| compound | symmetry | case | method | remark | E_vac − EF [eV] | expt. |
|---|---|---|---|---|---|---|
| Ag₂PtBa₄ | No. 12 | (110) surface, 9.0 Å film | HSE12s | - | 2.38 | - |
| BaZn2AlGe | I4mm | (100) surface, 8.9 Å film | r²SCAN | - | 3.37 | - |
| Sc5AsSe5 | C2/m | (100) surface, 5.7 Å film | r²SCAN | - | 3.78 | - |
| Sn₃Pd₂Ca₃ | No. 12 | (010) surface, 9.2 Å film | r²SCAN | doubtful: the cells may differ in a second way, such as a distortion that only some of them made, so their differences needn't come from the stated change | 3.00 | - |
| V₃Ti | No. 63 | (001) surface, 4.2 Å film | HSE06 | - | 3.73 | - |
| Cu₅ScY₄ | No. 123 | (110) surface, 7.2 Å film | LDA | - | 3.50 | - |
| ZnZrSc₂ | No. 123 | (110) surface, 9.0 Å film | PBEsol | - | 3.55 | - |
| Ir₂Si | No. 225 | (311) surface, 11.8 Å film | HSE06 | - | 4.77 | - |
| Sn₄NiIr | No. 123 | (101) surface, 3.6 Å film | BEEF-vdW | - | 4.29 | - |
| SrRuGa | P4/nmm | (101) surface, 11.3 Å film | optB88-vdW | - | 3.91 | - |
| NbPtCu | - | (11-20) film, about 9 Å thick | PBEsol | - | 4.80 | - |
| Mo₂C (dimolybdenum carbide) | No. 166 | (112̄0) surface, 10.4 Å film | LDA | - | 4.06 | Mo2C (phase not stated): work function = 4.74 eV |
| Y₂MgCa | No. 123 | (110) surface, 10.6 Å film | r²SCAN | - | 3.06 | - |
| Pd₂Te₃ | - | (101̄0) surface slab, about 11 Å thick, with S for the outermost Te | optPBE-vdW | - | 5.56 | - |
| RuNb₂Ta₂ | No. 139 | (101) surface, 9.4 Å film | LDA | - | 3.74 | - |
| AlRhRuNb | - | (110) surface slab, about 8 Å thick | LDA | - | 4.67 | - |
| Cr₃V₄ | No. 8 | (010) surface, 5.8 Å film | HSE06 | - | 3.85 | - |
| Ru₂Si | No. 12 | (100) surface, 19.4 Å film | PBEsol | - | 4.24 | - |
| GaIn₅Y₆ | No. 65 | (010) surface, 15.6 Å film | PBEsol | - | 3.77 | - |
| CrSb₃S₈ | No. 166 | freestanding sheet, 1 layer | MS0 | - | 5.44 | - |
| Ni₂NdP₂ | No. 139 | (100) surface, 3.9 Å film | PBEsol+U+SOC | - | 3.67 | - |
| TaHfS₂Te₂ | - | freestanding sheet | r²SCAN+rVV10 | - | 4.70 | - |
| SrZn | Pnma | (001) surface, 15.5 Å film | HSE06 | - | 2.70 | - |
| Pd₄InSb₃ | No. 44 | (100) surface, 8.1 Å film | r²SCAN | - | 4.63 | - |
| AlAg₆ | - | (101) surface slab, about 9 Å thick ({771} on the underlying cubic axes), with Au for the outermost Ag | GAM | - | 4.20 | - |
| In₂CuPd₈ | - | (100) surface slab, about 13 Å thick (on the ordered crystal's own axes), with Sn for the outermost In | HSE03 | doubtful: this k-mesh is coarse for a metal | 4.41 | - |
| Nb2Au3 | I4/mmm | (110) surface, 4.1 Å film | r²SCAN | - | 4.40 | - |
| Cu₂La₂CaO₆ | No. 139 | (101) surface, 3.7 Å film | HSE06 | - | 4.97 | - |
| Pd₅Pt₄Ge₄ | No. 87 | (101) surface, 7.4 Å film | HSE06 | - | 5.10 | - |
| NiBaO₂ | No. 63 | (100) surface, 14.1 Å film | PBEsol | - | 3.26 | - |
| NbTa₂Si₂ | No. 127 | (100) surface, 10.0 Å film | LDA | - | 4.38 | - |
| V2IrC | R3m | (11-20) surface, 5.6 Å film | HSEsol | - | 4.28 | - |